Computed values

Calculations on Ga3InO6 (space group Cm) with SevenNet-0 (machine-learned potential) yield a formation energy of -1.74 eV per atom. With TPSS, we obtain for hafnium(IV) selenide (space group Pca21) a formation energy of -1.22 eV per atom. Calculations on Zn2Pb2STe3 (space group R3m) with PET-OMAD-S (machine-learned potential) yield a formation energy of -0.25 eV per atom. With r²SCAN, we obtain for Ru5MoSi4 (space group P4/mmm) a formation energy of -0.55 eV per atom. With r²SCAN, we obtain for Co2HfMg (space group Fm-3m) a formation energy of -0.15 eV per atom. Calculations on Li8Sn (space group I4/mmm) with GGA-PBEsol yield a formation energy of -0.18 eV per atom. With SCAN+rVV10, we obtain for Al2PtIrMg4 (space group P-6m2) a formation energy of -0.76 eV per atom. With RPA@PBEsol, we obtain for CuCo3WTa (space group R3m) (remark: doubtful: it includes the strain energy of another functional's geometry) a formation energy of 0.07 eV per atom. Calculations on CdCaBaSb2 (space group Cmc21) with HSE yield a formation energy of -1.01 eV per atom. With DFT-LDA, we obtain for Ge5C7 (space group Cm) a formation energy of 0.99 eV per atom. Calculations on In4AlP3As2 (space group I-4m2) with GGA-PBEsol yield a formation energy of -0.24 eV per atom. Calculations on CuNi3 (space group Pmm2) with r²SCAN yield a formation energy of 0.07 eV per atom. With DFT-LDA, we obtain for In2Te2ClBr (space group Cm) (remark: doubtful: it includes the strain energy of another functional's geometry) a formation energy of -0.63 eV per atom. Calculations on RuNaCs2C6N6 (space group Fm-3m) with SCAN+rVV10 (remark: doubtful: it includes the strain energy of another functional's geometry) yield a formation energy of -0.21 eV per atom. Calculations on NiTa3 (space group Pm-3n) with HSE (remark: doubtful: it includes the strain energy of another functional's geometry) yield a formation energy of -0.04 eV per atom. Calculations on Ge2Sn4Se5Te (space group P3m1) with r²SCAN yield a formation energy of -0.30 eV per atom. With GGA-PBEsol, we obtain for Zr4RuPd (space group P4/mmm) a formation energy of -0.45 eV per atom. Calculations on CuSiNS (space group R3m) with PET-MAD-S 1.6 (machine-learned potential) yield a formation energy of 0.44 eV per atom. Calculations on Mn2ScGe4 (space group I4/mmm) with r²SCAN yield a formation energy of -0.14 eV per atom. With rev-vdW-DF2, we obtain for GaBN2 (space group Aem2) a formation energy of -0.68 eV per atom. With r²SCAN, we obtain for Zn2Ag2Cd3P4 (space group P-3m1) a formation energy of 0.05 eV per atom. With PET-OMat-S (machine-learned potential), we obtain for SnAg2SbS4 (space group P2/m) a formation energy of -0.20 eV per atom. Calculations on NdLuO2 (space group R-3m) with rMS-RPBEl (remark: doubtful: it includes the strain energy of another functional's geometry) yield a formation energy of -2.69 eV per atom. With GGA-PBEsol, we obtain for Ga3Rh2Mg2 (space group C2/m) a formation energy of -0.54 eV per atom.